DD-r²SCAN gives Te replacing O in baddeleyite-type hafnium oxide (charge-state-specific ground-state geometry) (remark: not checked against measurements) a relaxation volume (charge +2, Fermi level at the valence band top) of 13.9 Å³, a relaxation volume (charge +2, Fermi level at the conduction band bottom) of 16.4 Å³, a slope of the formation energy with tensile biaxial strain in the (001) plane (charge +2, Fermi level at the valence band top) of -391 meV/% and a slope of the formation energy with tensile strain under uniaxial stress along [100] (charge +2, Fermi level at the valence band top) of -71 meV/%.
HSE06 on r²SCAN geometries gives a Ga atom (neighbours O at 1.88, 1.90 and 1.90 Å; H at 2.13 Å; nearest metal Zn at 2.72 Å; 1.7 Å from the defect) with the most spin in its sphere at an O vacancy holding one H (charge 0; as H on metal; the missing O was bonded to 1 Ga and 2 Zn; nearest metals Ga at 1.7 Å, Zn at 1.8 Å, Zn at 2.2 Å, Zn at 2.6 Å and Ga at 3.2 Å) in amorphous mixed oxide of indium, gallium and zinc in the atomic proportions 1:3:6 (remark: a learned potential made the glass; this form is never the stable one in HSE06) a net s spin on the atom (in its PAW sphere) of 0.122 electrons, a net p spin on the atom (in its PAW sphere) of 0.107 electrons and a net d spin on the atom (in its PAW sphere) of 0.005 electrons.
r²SCAN+rVV10 predicts that free-standing monolayer 1H-MoS2 with a 21.8°, Mo-Mo-bonded 5-7 tilt boundary and one adsorbed Au atom (adsorption minimum, periodically repeated 120-atom sheet) (remark: the cell has a second, opposite boundary) has a highest filled level relative to the vacuum (on the atom's side) of -5.33 eV and a lowest empty level relative to the vacuum (on the atom's side) of -5.18 eV.
RPBE-D3(0) on r²SCAN+rVV10 geometries gives one Kr atom on free-standing pristine graphene (remark: r2SCAN+rVV10 missed its lab check on the few such cases measured; bonds of the sheet break open; partly strain, at r2SCAN+rVV10's lattice constant) an energy relative to the free gas (at the transition state for passing through) of 18.44 eV and a barrier to pass through the sheet from its physisorption well of 18.55 eV.